DFT results

Ti₅CuNi₂ (space group P4₂/mmc) | r2SCAN+rVV10 | formation energy -0.12 eV per atom
CSe₂ (space group Pbcn) | PBEsol (remark: doubtful: it includes the strain energy of another functional's geometry) | formation energy 0.83 eV per atom
ZrNi₂Ge (space group P6₃/mmc) | LDA (remark: doubtful: it includes the strain energy of another functional's geometry) | formation energy -0.70 eV per atom
LiLu2RuO6 (space group C2/m) | SevenNet-l3i5 (machine-learned potential) | formation energy -2.41 eV per atom
NiSbSe₄ (space group C2/m) | rVV10 | formation energy -0.14 eV per atom
In₂AsSb (space group P4/nmm), starting from the P4/nmm structure | RPA@r2SCAN | formation energy -0.01 eV per atom
Pb₃SnHg₂Te₆ (space group Cmmm) | HSE06 (remark: doubtful: it includes the strain energy of another functional's geometry) | formation energy -0.27 eV per atom
SnGe₁₁ (space group C222) | r2SCAN | formation energy 0.02 eV per atom
Ba₂AgIn₂O₆ (space group C2/m) | r2SCAN | formation energy -1.82 eV per atom
SrVFeP₂ (space group I4̄m2) | PBEsol | formation energy -0.85 eV per atom
Fe₂PdB₂ (space group P4/mbm) | SevenNet-0 (machine-learned potential) (remark: doubtful: it relaxed to a cell whose proportions differ from the given one's by over 8%) | formation energy -0.10 eV per atom
CdZn₄SeTe₄ (space group Imm2) | PBEsol | formation energy -0.44 eV per atom
BaInCuS₃ (space group Cmcm) | LDA | formation energy -1.21 eV per atom
Ir₃Rh₃Pt₂Al₈ (space group Fmm2), Fmm2 chemical order, 71% hetero-pairs | HSE06 (remark: doubtful: it includes the strain energy of another functional's geometry) | formation energy -1.20 eV per atom
LiLuNiGe (space group F-43m) | PET-OMat-S (machine-learned potential) | formation energy -0.57 eV per atom
Cs2NiCl5 (space group P4/mmm) | r2SCAN | formation energy -1.59 eV per atom
NaBeSb (space group P4/nmm) | SevenNet-0 (machine-learned potential) | formation energy -0.20 eV per atom
Sc₂Zn₂O₅ (space group P3̄m1) | AM05 (remark: doubtful: it includes the strain energy of another functional's geometry) | formation energy -2.55 eV per atom
ZrBi₂Sb (space group Cmc2₁) | PBEsol | formation energy -0.31 eV per atom
Rb₂PbBr₄ (space group C2/m) | PBEsol | formation energy -1.51 eV per atom
Li₅CoSeO₂ (space group P4/mmm) | PBEsol | formation energy -1.37 eV per atom
MoAs (space group P6₃/mmc) | LDA | formation energy -0.27 eV per atom
Rh₃B₂ (space group Imma) | PBEsol | formation energy -0.29 eV per atom
HfNi₄S₄ (space group I4̄2m) | HSE06 | formation energy -0.47 eV per atom
HfSTe (space group P2/m) | rMS-RPBEl (remark: doubtful: it includes the strain energy of another functional's geometry) | formation energy -1.15 eV per atom
TaWZr2S8 (space group P3m1) | r2SCAN-L (remark: doubtful: it includes the strain energy of another functional's geometry) | formation energy -1.23 eV per atom
Pt₂NiAgCu₈ (space group P2/m) | HSE06 (remark: doubtful: it includes the strain energy of another functional's geometry) | formation energy -0.04 eV per atom
MgZnTe₂O₈ (space group P2) | PBEsol | formation energy -1.47 eV per atom
Li₄In₂Al₂Se₃S₅ (space group P1) | PBEsol | formation energy -1.05 eV per atom
Sc2CoSnGe (space group C2/m) | r2SCAN+rVV10 (remark: doubtful: it includes the strain energy of another functional's geometry) | formation energy -0.66 eV per atom
NiPt5 (space group P4/mmm) | r2SCAN (remark: doubtful) | formation energy -0.06 eV per atom
SnAsTe₃ (space group P2₁/m) | optB88-vdW | formation energy -0.08 eV per atom